Computed values

tetragonal AuZrGe2 [P4/nmm, #129] by DFT (PBEsol) → near-Fermi-level density of states (DOS, window half-width ≈ 0.2 eV) 0.418 states/eV per atom, shear modulus (VRH average) 59.17 GPa, E_Hill 154.1 GPa, stiffness matrix element C11 194.3 GPa, stiffness matrix element C12 115.8 GPa, stiffness matrix element C13 93.15 GPa
tetragonal Al5CuCo2Ru2(101) surface [P4/mmm, #123], thickness t = 11.6 Å by r²SCAN+rVV10 → near-Fermi-level density of states (DOS, window half-width ≈ 0.2 eV) 0.343 states/eV per atom, largest local spin magnetic moment μ_spin 1.869 Bohr magnetons
monoclinic Al2Pd5(001) surface [C2/c, #15], thickness t = 10.7 Å by AM05 → near-Fermi-level density of states (DOS, window half-width ≈ 0.2 eV) 0.422 states/eV per atom
Ti2CoPd [P4/mmm] by r²SCAN+rVV10 → near-Fermi-level density of states (DOS, window half-width ≈ 0.2 eV) 0.861 states/eV per atom, ⟨vF⟩ 2.540 10⁵ m/s, spin polarisation of the electronic states near the Fermi level 27.82 %, largest local spin magnetic moment μ_spin 1.298 Bohr magnetons
PdSr2, (001)-cut slab, thickness ≈ 10 Å, La substituted for the outermost Sr by DFT (PBEsol) → near-Fermi-level density of states (DOS, window half-width ≈ 0.2 eV) 0.931 states/eV per atom
tetragonal Ag3Zr4(100) surface [I4/mmm, #139], thickness t = 6.7 Å by DFT (PBEsol) → near-Fermi-level density of states (DOS, window half-width ≈ 0.2 eV) 1.079 states/eV per atom
CrMnAl2, (110) film, about 10 Å thick, with Cd for the outermost Al by HSE06 hybrid DFT → near-Fermi-level density of states (DOS, window half-width ≈ 0.2 eV) 0.402 states/eV per atom
Pt2Mo, (001)-cut slab, ≈12-Å-thick layer by WC → near-Fermi-level density of states (DOS, window half-width ≈ 0.2 eV) 0.845 states/eV per atom
ZnAu2Hf, (110)-cut slab, ≈9-Å-thick layer by optPBE-vdW → near-Fermi-level density of states (DOS, window half-width ≈ 0.2 eV) 0.589 states/eV per atom
Cu5Sb, (010)-cut slab, thickness ≈ 8 Å, Bi substituted for the outermost Sb by DFT-LDA (remark: doubtful) → near-Fermi-level density of states (DOS, window half-width ≈ 0.2 eV) 0.237 states/eV per atom
La3MnGa3Ge2 [P-62m], (10-10) surface, 6.2 Å film by HSE06 hybrid DFT (remark: not the ground state) → near-Fermi-level density of states (DOS, window half-width ≈ 0.2 eV) 0.329 states/eV per atom, spin polarisation of the electronic states near the Fermi level -20.59 %, largest local spin magnetic moment μ_spin 4.077 Bohr magnetons
orthorhombic InCu2Pd3(010) surface [Cmmm, #65], thickness t = 6.2 Å by DFT (PBEsol) → near-Fermi-level density of states (DOS, window half-width ≈ 0.2 eV) 0.326 states/eV per atom
Al4PtGe, (101)-cut slab, ≈14-Å-thick layer with the outermost Al substituted by In, indices in the ordered crystal's lattice basis by DFT (PBEsol) → near-Fermi-level density of states (DOS, window half-width ≈ 0.2 eV) 0.321 states/eV per atom
hexagonal SnTa4C2P(11-20) surface [P-6m2, #187], thickness t = 4.9 Å by r2SCAN meta-GGA → near-Fermi-level density of states (DOS, window half-width ≈ 0.2 eV) 0.513 states/eV per atom
hexagonal Au5Ta(10-10) surface [P-62m, #189], thickness t = 8.5 Å by HSE12s → near-Fermi-level density of states (DOS, window half-width ≈ 0.2 eV) 0.543 states/eV per atom
rhombohedral TaHfCN(11-20) surface [R-3m, #166], thickness t = 6.3 Å by DFT (PBEsol) → near-Fermi-level density of states (DOS, window half-width ≈ 0.2 eV) 0.467 states/eV per atom
trigonal ZrHfC(11-20) surface [P3m1, #156], thickness t = 4.9 Å by r2SCAN meta-GGA → near-Fermi-level density of states (DOS, window half-width ≈ 0.2 eV) 0.936 states/eV per atom
tetragonal AlMg4Ca5(101) surface [P4/mmm, #123], thickness t = 7.6 Å by HSE06 hybrid DFT (remark: doubtful) → near-Fermi-level density of states (DOS, window half-width ≈ 0.2 eV) 0.712 states/eV per atom
orthorhombic Mo2WTa3(100) surface [Cmmm, #65], thickness t = 9.2 Å by HSE06 hybrid DFT (remark: doubtful) → near-Fermi-level density of states (DOS, window half-width ≈ 0.2 eV) 0.660 states/eV per atom
Y2IrNi [P21/m], (100) surface, 5.2 Å film by optPBE-vdW → near-Fermi-level density of states (DOS, window half-width ≈ 0.2 eV) 0.743 states/eV per atom
monoclinic Y4CTe2 [C2/m, #12] by DFT (PBEsol) (remark: doubtful: the average over energy may be far from the value at the Fermi level itself, and can even change the other way) → near-Fermi-level density of states (DOS, window half-width ≈ 0.2 eV) 0.679 states/eV per atom
hexagonal InAuHf(11-20) surface [P-6m2, #187], thickness t = 11.7 Å by DFT (PBEsol) → near-Fermi-level density of states (DOS, window half-width ≈ 0.2 eV) 0.760 states/eV per atom
orthorhombic Sn3ScMg2 [Cmmm, #65] by r2SCAN meta-GGA → near-Fermi-level density of states (DOS, window half-width ≈ 0.2 eV) 0.427 states/eV per atom
rhombohedral Zn4Sc2MgCa(10-10) surface [R-3m, #166], thickness t = 5.4 Å by r2SCAN meta-GGA → near-Fermi-level density of states (DOS, window half-width ≈ 0.2 eV) 0.579 states/eV per atom